Calculated properties

[DFT-PBEsol] ordered AlAs0.5Sb0.5 [P3m1] (remark: doubtful: the gap is so narrow that the bands may be inverted): hole mass (harmonic mean over directions) = 0.219 m_e
[PET-OMat-S+D3(BJ) (machine-learned potential)] wurtzite CdTe [P63mc], +0.5% uniaxial strain along [1-100]: lowest optical phonon at the zone centre (negative if imaginary) = 25.07 cm⁻¹
[HSE03] tetragonal perovskite BaTiO3, -3.6% biaxial strain in the (001) plane, other dimensions held: calculated smallest direct gap = 3.771 eV [measured: unstrained BaTiO3 (tetragonal, P4mm): smallest direct gap 3.13 eV (single crystal, 298 K, from k^2 extrapolation, optical absorption edge)]
[DFT (LDA)] 2H-Si: lowest optical phonon at the zone centre (negative if imaginary) = 95.20 cm⁻¹
[DFT-PBE] CuCo2GaO4 [C2/m], +2.4% biaxial strain in the (100) plane: density of states within about 0.2 eV of the Fermi level = 0.248 states/eV per atom
[HSE03] Zn3Al2SnO8 [Cm]: calculated band gap = 3.35 eV
[MACE-MPA-0 (machine-learned potential)] Ta8C5 [R-3m], +3% uniaxial strain along [0001], other dimensions held: energy relative to the unstrained cell = 13.35 meV/atom, uniaxial stress, positive in tension = 10.37 GPa
[WC] L11 PtAg: density of states within about 0.2 eV of the Fermi level = 0.416 states/eV per atom, mean Fermi velocity = 8.159 10⁵ m/s